## NpPd₂Te (space group Fm3̄m)
r2SCAN+rVV10 results
magnetic moment: 0.0 μB/atom

## cubic perovskite CsEuF₃
PBE results
magnetic moment: 1.4 μB/atom

## tristrontium tungstate (space group P2₁/c)
r²SCAN results
magnetic moment: 0.0 μB/atom

## CdSb₆S₈I₄ (space group P1̄)
r2SCAN+rVV10 results
magnetic moment: 0.0 μB/atom